Calculated properties

wurtzite AlN (space group P63mc), B on Al's site next to interstitial H, in its lowest form at each charge
functional: r2SCAN
remark: not checked against measurements
V_rel (q = +1, E_F = VBM): -3.0 Å3
relaxation volume (charge state +1, electron reservoir at the CBM): 3.7 Å3
change in formation energy per unit tensile biaxial strain in the (001) plane for charge state +1 with the Fermi level at the valence band maximum: 117 meV/%
lowest slope of formation energy vs. tensile strain among defect orientations, uniaxial stress along [100], charge +1, Fermi level at the valence band maximum: 1 meV/%
max ∂E_form/∂ε for [100] uniaxial stress, tension positive, maximum taken over orientations, charge state q = +1, ε_F = VBM: 124 meV/%

hexagonal La2O3 (space group No. 164), Cr(La), global-minimum configuration found for each charge state
functional: HSE06
remark: the supercell may bias an open shell's anisotropy; not checked against measurements
lowest of the three principal elastic dipole components, charge +1, Fermi level pinned to the VBM (positive = lattice dilation): -7.3 eV
middle eigenvalue of the elastic dipole tensor, charge state +1, E_F at the valence band maximum (positive for lattice expansion): -7.1 eV
most positive principal value of the elastic dipole tensor for charge state +1, Fermi level pinned at the VBM (positive for an expansive defect): 3.8 eV

reaction Si2HCl5(g) + e⁻ → SiCl3SiHCl⁺(g, rearranged) + Cl⁻(g) + e⁻, parent molecule: pentachlorodisilane
functional: ωB97M-V//ωB97X-D3(BJ)
remark: not checked against measurements
E_th (thermochemical, 0 K): 8.49 eV

hafnon (HfO4Si), B(i) diffusion, path: the lowest for long-range travel along one line, charge +3
functional: PBEsol
remark: not checked against measurements
migration energy barrier: 0.56 eV
pressure derivative of the migration barrier, dE_m/dP: 1.6 Å3
∂E_m/∂ε_biax in the (001) plane, tensile strain positive: -49 meV/%
lower limit over orientations of the slope of hopping barrier versus tensile strain, uniaxial loading along [100]: -32 meV/%
max. dE_m/dε over orientations (uniaxial stress ∥ [100], tensile ε > 0): -15 meV/%